DFT results

low-density amorphous SiO2, reaction Si-O + H2 → Si-H + H-O of one molecule with one Si-O bond, at the top of the barrier, for one 1.63 Å bond picked for a low TS, first shell of attacked Si: 4 O, of leaving O: 2 Si, angle at that O: 125° by r²SCAN+rVV10 (remark: the glass is a bond-switching model) => Bader charge on the attacked Si atom 3.21 e, AIM charge on the departing oxygen atom -1.53 e, Bader effective charge of the attacking H atom from the molecule -0.56 e, atoms-in-molecules (AIM) net charge of the transferred hydrogen 0.52 e
Y2Si2O7 with an amorphous structure, reaction Si-O + NH3 → Si-NH2 + H-O of one molecule with one Si-O bond, prior to the molecule's approach, one 1.64 Å Si–O bond taken as typical, attacked Si bonded to 4 O, leaving O to 2 Si and 1 Y angled at 101°, 121° from the bond by r²SCAN+rVV10 (remark: a learned potential made the glass) => Bader charge on the attacked Si atom 3.22 e, AIM charge on the departing oxygen atom -1.66 e
a-SiOCN containing 11 at.% H (Si40O40N18C10H14 cell), reaction Si-O + CH3OH → Si-OCH3 + H-O of one molecule with one Si-O bond, at one 1.68 Å bond picked for a low product, with the attacked Si bonded to 2 O, 1 N and 1 C, and the leaving O to 2 Si at an angle of 153° to the bond, at the transition state by r²SCAN+rVV10 (remark: the glass is a bond-switching model) => Bader charge on the attacked Si atom 2.99 e, AIM charge on the departing oxygen atom -1.54 e, Bader charge on the O atom of the molecule -1.34 e, atoms-in-molecules (AIM) net charge of the transferred hydrogen 0.68 e
fluorosilicate glass (SiOF) with 7% F (modelled as Si36F8O68), reaction Si-F + H2S → Si-SH + HF of one molecule with one Si-F bond, at one 1.58 Å bond picked for a low transition state, with the attacked Si bonded to 1 F and 3 O, and the leaving F to 1 Si, at the transition state by r²SCAN+rVV10 (remark: the glass is a bond-switching model) => Bader charge on the attacked Si atom 3.16 e, AIM charge on the departing fluorine atom -0.78 e, Bader charge on the S atom of the molecule -0.42 e, atoms-in-molecules (AIM) net charge of the transferred hydrogen 0.44 e